{"formula": "(100) α-Nb2C surface", "sg": "Pnma", "case": "t_film = 5.4 Å", "xc": "DFT-r2SCAN", "density of states N(E) averaged over approximately EF ± 0.2 eV [states/eV per atom]": 0.930}
{"formula": "(10-10) Ti4Al2CN surface", "sg": "P-3m1", "case": "t_film = 5.2 Å", "xc": "DFT-PBEsol", "density of states N(E) averaged over approximately EF ± 0.2 eV [states/eV per atom]": 0.812}
{"formula": "BaSr", "sg": "Cmmm", "case": "(010) surface, 10.1 Å film", "xc": "DFT-PBEsol", "density of states N(E) averaged over approximately EF ± 0.2 eV [states/eV per atom]": 1.195}
{"formula": "Hf5NbN6", "sg": "C2/m", "case": "(100) surface, 9.5 Å film", "xc": "DFT-PBE", "density of states N(E) averaged over approximately EF ± 0.2 eV [states/eV per atom]": 0.500}